Computed values

AgCuNiSn [No. 6], SL with (m, n) = (4, 4) by GGA-PBEsol -> mean interatomic distance between copper and its 12 nearest neighbouring atoms 2.773 Å, mean interatomic distance between nickel and its 12 nearest neighbouring atoms 2.733 Å